First-principles data

Task: estimate the DFT-r2SCAN result for alpha-UO3 (P-3m1, #164).
Answer: elastic shear modulus 51 GPa and Young modulus 141 GPa